Simulation summary

Pd4SnSb3 in Imm2, (001) surface / r²SCAN / surface energy: 0.83 J m⁻²
Pt4Si3As(100) surface in P21, slab: large / the study of adsorption in BEEF-vdW (on RPBE's structures) / BEEF-vdW ensemble uncertainty in the H adsorption energy: 0.07 eV / Bayesian error estimate for the CO adsorption energy (BEEF-vdW): 0.15 eV / BEEF-vdW ensemble uncertainty in the adsorption energy difference between H and CO: 0.10 eV
Zr3Al(0001) surface in P63/mmc / r²SCAN / surface energy: 1.83 J m⁻²
ScHfN2 in P4/mmm / GGA-PBEsol / calculated bandgap energy: 0.00 eV